DFT results

| formula | symmetry | system | functional | remark | result |
|---|---|---|---|---|---|
| Cr3Ir | Pm-3n | (001)-plane biaxial strain: +3% | PBEsol | - | N(E) within ~0.2 eV of EF 1.563 states/eV per atom; energy difference ΔE with respect to the unstrained lattice 33.30 meV atom⁻¹; mean in-plane stress σ∥ (positive = tensile) 14.40 GPa |
| Ba2AgSbO6 | I4/m | uniaxial strain ε = +1.2% along [001] | HSE06 | - | computed Eg^dir 2.276 eV; energy difference ΔE with respect to the unstrained lattice 0.556 meV atom⁻¹; uniaxial stress (tension positive) 1.030 GPa |
| MgZnGa2Al2O8 | Imm2 | biaxially strained by -1.5% in the (001) plane, cell otherwise fixed | PBEsol | - | computed Eg^dir 3.720 eV |
| LaPtNi3Pd | Imma | - | HSE06 | - | N(E) within ~0.4 eV of EF 0.622 states/eV per atom |
| FePdNi | P-6m2 | - | MACE-MPA-0 (machine-learned potential) | - | Debye temperature from elastic constants 376.2 K |
| Ga6PAs5 | Cm | (010)-plane biaxial strain: -1% | PBEsol | - | volume per atom 21.9 Å3/atom |
| NiAs-type AuSn | - | (0001)-plane biaxial strain: -2% | PBEsol+D3(BJ) | doubtful | energy difference ΔE with respect to the unstrained lattice 10.99 meV atom⁻¹ |
| GeSb | R3m | on the lattice of SiSb | rVV10 | - | C33 42.46 GPa; C44 12.57 GPa; Voigt-Reuss-Hill Poisson ratio ν_VRH 0.286 |